First-principles data

## low-density amorphous InGaZnO$_4$ (4.75 g/cm³), H atom (neighbours Zn at 1.65 Å (which has 3 O), In at 2.08 Å (5 O); nearest O at 2.48 and 2.62 Å) at interstitial H (charge 0; as H on metal; nearest metals Zn at 1.6 Å, In at 2.1 Å, Zn at 3.2 Å, In at 3.5 Å and Ga at 3.6 Å)
HSE06 on r2SCAN geometries results
remark: a learned potential made the glass; the structure isn't a minimum in HSE06; this form is never the stable one in HSE06
isotropic hyperfine coupling a$_{iso}$(¹H): 675 MHz
A$_{min}$(¹H) (hyperfine principal value of smallest magnitude): 672 MHz
principal ¹H hyperfine coupling constant of intermediate magnitude: 675 MHz
¹H hyperfine interaction along the principal axis of strongest coupling: 677 MHz